With r2SCAN+rVV10, we obtain for S-covered Ge(100) at 12.5 S atoms/nm², starting from the clean p(2×2) buckled-dimer surface (1.28 nm² cell) (remark: a rebuilt layer, which a real surface needn't reach; from a provisional projection) an avg. ICOHP (Ge–Ge back bonds, intact), before modification, surface Ge binding 1 added S of -4.75 eV and an avg. ICOHP (Ge–Ge back bonds, intact), after modification, surface Ge bound to 1 added S of -5.02 eV.